[PBEsol] NaLi2AcSb2 [P-3m1, trigonal] (remark: doubtful): static relative permittivity = 25.6
[optB88-vdW] Ta3SiC [Cmcm, orthorhombic]: mean density of states in a window of roughly ±0.2 eV centred on E_F = 0.420 states/eV per atom